Calculated properties

Ni$_{5}$Yb (#191); PBEsol; spin polarisation near the Fermi level: -41.46 %; largest spin moment on one atom: 0.453 μB